{"formula": "rhombohedral GaBAsSb", "sg": "R3m", "case": "neutral Va_Sb, 28-atom cell, μi = μi(pure element)", "xc": "GGA-PBE", "remark": "doubtful: it includes the strain energy of another functional's geometry", "formation energy [eV]": 3.6}
{"formula": "InAlPAs", "sg": "R3m", "case": "(11-20) surface, 8.2 Å film", "xc": "GGA-PBEsol", "surface energy σ [J/m2]": 0.7}
{"formula": "epsilon-Ti2N", "sg": "P42/mnm", "case": "(001) surface, 7.5 Å film", "xc": "GGA-PBE", "work function Φ [eV]": 2.9}
{"formula": "FeCoAs2", "sg": "Pmn21", "case": "(100) surface, 5.1 Å film", "xc": "GGA-PBE", "remark": "doubtful", "work function Φ [eV]": 4.5}
{"formula": "tetragonal NdRh2Si2", "sg": "I4/mmm", "case": "(100)-oriented surface, 8.1 Å thick film", "xc": "GGA-PBEsol", "remark": "doubtful", "density of states within about 0.2 eV of the Fermi energy [states/eV per atom]": 0.614}
{"formula": "monoclinic La2Y3LuO9", "sg": "Cm", "case": "neutral La_Y (site 1 of 3), 30-atom supercell", "xc": "GGA-PBE", "calculated width of the largest electronic gap close to EF [eV]": 3.684, "calculated HOMO-LUMO gap [eV]": 3.684}
{"formula": "TiVSi4", "sg": "P2/c", "case": "(001) surface, 8.1 Å film", "xc": "GGA-PBE", "average nearest-neighbor distance [Å]": 2.470, "extent of the slab's atomic coordinates along the surface normal [Å]": 7.173, "closest atom–atom distance [Å]": 2.408}
{"formula": "SnSi7", "sg": "P-43m", "xc": "HSE06@PBE", "calculated width of the largest electronic gap close to EF [eV]": 0.795, "calculated HOMO-LUMO gap [eV]": 0.795}
{"formula": "tetragonal Sr2VTaO6", "sg": "P4/mmm", "xc": "LDA", "magnetization M [μB per atom]": 0.2}
{"formula": "monoclinic ordered Mg0.5Cd0.25Zn0.25S", "sg": "Pm", "xc": "GGA-PBEsol", "unit-cell parameter a [Å]": 6.874, "b-axis lattice constant [Å]": 3.968, "c-axis lattice parameter [Å]": 6.913}
{"formula": "tetragonal LaRhSi3", "sg": "I4mm", "case": "(100)-oriented surface, 12.7 Å thick film", "xc": "GGA-PBEsol", "average nearest-neighbor distance [Å]": 2.505, "extent of the slab's atomic coordinates along the surface normal [Å]": 10.61, "closest atom–atom distance [Å]": 2.292}
{"formula": "orthorhombic WGeSi", "sg": "Cmcm", "case": "(010)-oriented surface, 4.0 Å thick film", "xc": "GGA-PBE", "average nearest-neighbor distance [Å]": 2.516, "extent of the slab's atomic coordinates along the surface normal [Å]": 3.401, "closest atom–atom distance [Å]": 2.439}
{"formula": "orthorhombic Si3GeSn2", "sg": "Imm2", "xc": "GGA-PBEsol", "lowest zone-center optical phonon frequency (negative if imaginary) [cm⁻¹]": 55.85}
{"formula": "rutile SnO2", "case": "(001)-oriented surface, 6.4 Å thick film", "xc": "PBE0@PBE", "E_vac − E_CBM [eV]": 5.5, "observed": "SnO2 (P42/mnm): electron affinity = 4.8 eV"}
{"formula": "cubic ordered Ba0.75Sr0.25S", "sg": "Pm-3m", "case": "Rb_Sr, 1-in-4 replacement", "xc": "GGA-PBE", "remark": "doubtful", "substitutional energy [eV]": 3.0}
{"formula": "trigonal Sc2O3", "sg": "P-3m1", "case": "(0001)-oriented surface, 5.6 Å thick film", "xc": "rigid-ion Morse (force field)", "surface energy σ [J/m2]": 0.5}
{"formula": "Cu", "xc": "revPBE", "Poisson's ratio (Hill)": 0.348, "polycrystalline longitudinal sound velocity [km s⁻¹]": 4.642, "shear sound speed (polycrystalline) [km s⁻¹]": 2.244, "elastic-constant Debye temperature TD [K]": 325.7, "observed": "Poisson's ratio = 0.35 (annealed), longitudinal speed of sound = 4760 m/s (298 K, annealed), transverse speed of sound = 2270 m/s (298 K, rolled), Debye temperature = 320 K (fcc, 298 K, calorimetric)"}
{"formula": "rhombohedral ordered ZnGa0.5In1.5O4", "sg": "R-3m", "xc": "MACE-MPA-0+D3(BJ) (machine-learned potential)", "formation energy from the elements [eV atom⁻¹]": -1.8}
{"formula": "monoclinic ordered CdTe0.375Se0.625", "sg": "Cm", "xc": "PET-MAD-S 1.6+D3(BJ) (machine-learned potential)", "atomic volume [Å³/atom]": 31}
{"formula": "orthorhombic HfSnS4", "sg": "Imma", "case": "(110)-oriented surface, 7.7 Å thick film", "xc": "GGA-PBE", "ionisation energy [eV]": 6.2}
{"formula": "CuPt-ordered Ga0.5Al0.5As", "sg": "R3m", "case": "(11-20)-oriented surface, 6.1 Å thick film", "xc": "GGA-PBE", "ionisation energy [eV]": 5.2}
{"formula": "simple cubic Ge", "sg": "Pm-3m", "xc": "GGA-PBEsol", "density of states within about 0.4 eV of the Fermi energy [states/eV per atom]": 0.482, "Hill-averaged shear modulus GH [GPa]": 25.16, "Young's modulus E in the Hill approximation [GPa]": 68.24, "C11 [GPa]": 170.1, "C12 [GPa]": 33.44, "C44 [GPa]": 10.91, "observed": "Ge (Fd-3m): shear modulus = 54.8 GPa, Young's modulus = 128 GPa"}
{"formula": "orthorhombic LiP5", "sg": "Pna21", "case": "(100)-oriented surface, 10.5 Å thick film", "xc": "HSE06@PBE", "ionisation energy [eV]": 4.9}
{"formula": "orthorhombic PdNiGeSi", "sg": "Pmn21", "case": "(100)-oriented surface, 5.2 Å thick film", "xc": "GGA-PBEsol", "density of states within about 0.2 eV of the Fermi energy [states/eV per atom]": 0.444}